DFT results

Crystal	Symmetry	System	Theory	Result
Na2ZrTeO6	R-3	(11-20) surface, 8.3 Å film	DFT-PBEsol	surface energy 1.3 J/m²
Ga2Sc3InN6	P1	-	PET-OMat-S (machine-learned potential)	volume 14 Å³ per atom